| Compound | Symmetry | Functional | Result |
|---|---|---|---|
| Ba12Cu5In | Immm | DFT-r2SCAN | EFG Vzz (In) 5.90 ×10²¹ V/m²; indium electric field gradient (EFG) asymmetry parameter 0.16; unsigned quadrupole coupling constant (QCC) of In 110 MHz; frequency of the uppermost In NQR line 18.3 MHz |
| IrZnGa2 | Cmcm | DFT-r2SCAN | EFG Vzz (Ir) 20.7 ×10²¹ V/m²; iridium electric field gradient (EFG) asymmetry parameter 0.57; unsigned quadrupole coupling constant (QCC) of Ir 408 MHz; frequency of the uppermost Ir NQR line 215 MHz |
| NiPdPtSn | No. 129 | DFT-r2SCAN | EFG Vzz (Pt) -10.7 ×10²¹ V/m²; platinum electric field gradient (EFG) asymmetry parameter 0.00 |
| Cs2Hg2ThI6 | No. 12 | r2SCAN+rVV10 | EFG Vzz (Hg) 7.24 ×10²¹ V/m²; mercury electric field gradient (EFG) asymmetry parameter 0.20 |